Simulation summary

Cu diffusion along the coincidence interface of Ru(0001) with β-Si3N4(0001), 25:3 lattice match, 30° rotation, strains of 2.6% and 2.6% in Si₃N₄
functional: DFT (PBEsol)
remark: the same calculation in r2SCAN missed its lab check; an idealized interface
Cu–V pair migration energy along [21̄1̄0] (Ru sites): 2.43 eV
Cu–V pair migration energy along [011̄0] (Ru sites): 2.43 eV
Cu interstitial(cy) migration barrier along [21̄1̄0]: 2.27 eV
Cu interstitial(cy) migration barrier along [011̄0]: 2.27 eV